Computed values

At the MACE-MPA-0 (machine-learned potential) level, MnCoFe6 [Pmm2] shows a lowest optical phonon at the zone centre (negative if imaginary) of 91.60 cm⁻¹.
At the GGA-PBEsol level, orthorhombic GaInNAs [Pmm2] shows a lowest optical phonon at the zone centre (negative if imaginary) of 77.65 cm⁻¹.
According to r2SCAN+D3(BJ), cubic CuLiS [F$\bar{4}$3m] has a lowest optical phonon at the zone centre (negative if imaginary) of 168.0 cm⁻¹ and a mean electronic relative permittivity of 6.473.
At the SevenNet-l3i5+D3(BJ) (machine-learned potential) level, trigonal GaCaLiAs$_2$ [P3m1] (biaxially strained by -1.2% in the (0001) plane) shows a lowest optical phonon at the zone centre (negative if imaginary) of 74.83 cm⁻¹.
At the SevenNet-l3i5 (machine-learned potential) level, Ga2AlInS6 [Cm, monoclinic] shows a lowest optical phonon at the zone centre (negative if imaginary) of 49.25 cm⁻¹.
According to GGA-PBE, half-Heusler titanium cobalt antimonide (biaxially strained by -1.2% in the (111) plane) has a lowest optical phonon at the zone centre (negative if imaginary) of 231.0 cm⁻¹, a mean electronic relative permittivity of 20.21 and a long-wavelength refractive index (mean over directions) of 4.495.
At the SevenNet-0 (machine-learned potential) level, trigonal Mg$_7$HgS$_6$Te$_2$ [P3m1] shows a lowest optical phonon at the zone centre (negative if imaginary) of 21.61 cm⁻¹.
According to Tersoff (force field), orthorhombic ordered Si$_{0.5}$Ge$_{0.5}$ [Pmma] (sheared by +3.6% between the [010] and [100] axes) has a lowest optical phonon at the zone centre (negative if imaginary) of 179.0 cm⁻¹.